Simulation summary

H⁺ fragment ion production via e⁻ + AlH2(CF3) → AlH(CF3) + H⁺ + 2e⁻ in the gas phase by CCSD(T)//ωB97X-D3(BJ) (remark: not checked against measurements) => thermodynamic threshold energy at 0 K 17.20 eV
intermediate in the aqueous cleavage of the Si-O bond of Si(OH)2F-OSi(OH)3 (a cluster model of SiO2) by OH⁻ with N(CH3)4⁺, 3 further explicit waters, etchant at 1 mol/L, its parts already together, associative path; at this point: adduct by ωB97M-V/SMD//B3LYP-D4 => Si(central)–O(leaving) Wiberg index 0.54, IAO charge on the central Si atom 1.90 e, q_IAO(leaving O) -1.03 e
InGaZnO4 quenched into the amorphous state at 270 K ps⁻¹, In atom (neighbours O at 2.04, 2.12, 2.16, 2.20, 2.27 and 2.36 Å; nearest metal Ga at 3.11 Å), quenched, defect-free, sample ID 5 by r²SCAN ΔSCF (remark: not checked against measurements; a learned potential made the glass) => XPS chemical shift ΔEb of the In 3d level relative to its mean in the defect-free film -0.19 eV
H2 dissociation (H2* → 2 H*) on Rh(111) with 2.5 preadsorbed acac ligands per nm², 1.57 nm² cell, acac: acetylacetonate by r²SCAN+rVV10//rev-vdW-DF2 (remark: the same calculation in rev-vdW-DF2 missed its lab check on clean surfaces' barriers; the slab's lower magnetic state isn't used; the clean surface's cell may differ in width) => change in transition-state energy from the clean surface, with both energies relative to the gas 0.17 eV
SiMe3(NHSiMe3) adsorbed on amorphous Al2O3 with 7.2 OH per nm², intact molecule, surface coverage 0.45 nm^-2 by ωB97M-V//r²SCAN+rVV10 (remark: not checked against measurements; one small patch, and a learned potential made the glass; the surface is metastable, as it has a lower form) => binding energy to the surface (negative if bound) -1.14 eV
amorphous Si2N2O with 1.7 NH2, 3.4 OH and 3.4 NH per nm², reaction O-H* + HfCl4 → O-HfCl3* + HCl, 1.18 nm² cell by ωB97M-V//r²SCAN+rVV10 (remark: r2SCAN+rVV10 missed its lab check on barriers; its edge-sharing tetrahedra may be unusually reactive; one patch of a glass that a learned potential made; the saddle may be that of another motion; the slab has a lower form) => transition-state level, with the zero of energy at the separated reactants -0.91 eV
Ta-substituted TaSi2(10-12) (Si-terminated, one Si → Ta, site depth 1.9 Å) by rev-vdW-DF2 (remark: this method missed its lab check on pure metals) => reaction energy ΔE for host + Ta(s) → Ta-substituted host + Si(s) 1.72 eV, segregation energy ΔE_seg referenced to a like site 4.2 Å beneath the surface (negative values favour this site) -0.09 eV
gaseous CH2C≡CH, name: propargyl radical by r²SCAN-D4//ωB97X-D3(BJ) (remark: this method's mean absolute error is over its lab check's limit) => electron affinity (adiabatic) 0.80 eV
Hf0.5Zr0.5O2 (polar orthorhombic Pca2₁) doped with Dy on 18.8% of the cation sublattice and charge-balanced by vacancies on 4.69% of O sites, 0 GPa, Hf13Zr13Dy6O61 quasirandom supercell, single configuration by r²SCAN+rVV10 (remark: the polar phase is strongly distorted; a more distorted form of the stress-free polar phase is lower) => volume per cation site 34.54 Å3, ⟨δ_polar⟩ of the anions from fluorite sites 0.185 Å
amorphous SiO2 surface at a coverage of 4.1 OH per nm², O atom (bonded to Mo) of intact adsorbed MoOCl4, at a coverage of 0.69/nm² by HSE06 ΔSCF on r²SCAN+rVV10 geometries (remark: not checked against measurements; one small patch, and a learned potential made the glass; the surface is metastable, as it has a lower form) => O 1s core-electron binding energy shift (ΔCEBE) relative to O bound to Mo in an isolated MoOCl4 molecule -1.09 eV
AlSb in F-43m, interstitial H, charge -1, no free-carrier scattering, 1e20 defects/cm³ by r²SCAN + T-matrix and Boltzmann transport (remark: this method missed its lab check on dopants that give free carriers; the defect's scattering is probably a little low) => κ_lat(200 K) 37.6 W/m-K, κ_lat(400 K) 21.8 W/m-K, κ_lat(600 K) 15.6 W/m-K
I on Se's site in free-standing monolayer 2H-WSe2 by HSE06 => preferred charge state when the Fermi level lies at the middle of the band gap 1 e, highest accessible stable charge state q 1 e, lower end of the range of stable charges 0.00 e